Simulation summary

[derived from HSE06, and from the study of doping limits (r2SCAN+rVV10, against HSE06's band edges)] Li3In3SiTe4Se4 (P2): Fermi energy range ΔE_F between the two doping limits = 0.75 eV
[derived from HSE06, and from the study of doping limits (r2SCAN+rVV10, against HSE06's band edges)] monoclinic KLa2AgTe4 (#14): Fermi energy range ΔE_F between the two doping limits = 0.53 eV
[derived from HSE06, and from the study of doping limits (r2SCAN+rVV10, against HSE06's band edges)] tetragonal Li2MgGeSe4 (#121): Fermi energy range ΔE_F between the two doping limits = 0.83 eV
[derived from HSE06, and from the study of doping limits (r2SCAN+rVV10, against HSE06's band edges)] CuAl5Te8 (C2): Fermi energy range ΔE_F between the two doping limits = 0.95 eV
[derived from HSE06, and from the study of doping limits (r2SCAN, against HSE06's band edges)] Na8Mg9Al6SiP16 (P1): Fermi energy range ΔE_F between the two doping limits = 0.53 eV
[derived from HSE06, and from the study of doping limits (r2SCAN+rVV10, against HSE06's band edges)] hexagonal Rb3Ta3W13S32 (#174): Fermi energy range ΔE_F between the two doping limits = 0.64 eV
[derived from HSE06, and from the study of doping limits (r2SCAN, against HSE06's band edges)] orthorhombic LiMg14InSeS15 (#38): Fermi energy range ΔE_F between the two doping limits = 0.74 eV
[derived from HSE06, and from the study of doping limits (r2SCAN, against HSE06's band edges)] Zn2Ga2S5 (C2): Fermi energy range ΔE_F between the two doping limits = 1.39 eV
[derived from HSE06, and from the study of doping limits (r2SCAN, against HSE06's band edges)] Li2ZnSnS4 (Pc): Fermi energy range ΔE_F between the two doping limits = 1.51 eV
[derived from HSE06, and from the study of doping limits (r2SCAN+rVV10, against HSE06's band edges)] triclinic Li2InGaSi2Te2Se6 (#1): Fermi energy range ΔE_F between the two doping limits = 0.71 eV
[derived from HSE06, and from the study of doping limits (r2SCAN+rVV10, against HSE06's band edges)] Li2CdGeSe4 (Pmn21): Fermi energy range ΔE_F between the two doping limits = 1.21 eV
[derived from HSE06, and from the study of doping limits (r2SCAN, against HSE06's band edges)] orthorhombic Li2MgSiTe3Se (#33): Fermi energy range ΔE_F between the two doping limits = 0.58 eV
[derived from HSE06, and from the study of doping limits (r2SCAN+rVV10, against HSE06's band edges)] triclinic Li3MgBeAl7Sb4Te8 (#1): Fermi energy range ΔE_F between the two doping limits = 0.32 eV
[derived from HSE06, and from the study of doping limits (r2SCAN, against HSE06's band edges)] monoclinic Ca2Ag3SbO6 (#12): Fermi energy range ΔE_F between the two doping limits = 2.60 eV
[derived from HSE06, and from the study of doping limits (r2SCAN+rVV10, against HSE06's band edges)] tetragonal KInGe4Se8S2 (#82): Fermi energy range ΔE_F between the two doping limits = 0.55 eV
[derived from HSE06, and from the study of doping limits (r2SCAN, against HSE06's band edges)] tetragonal MgZnGa4Te8 (#81): Fermi energy range ΔE_F between the two doping limits = 0.74 eV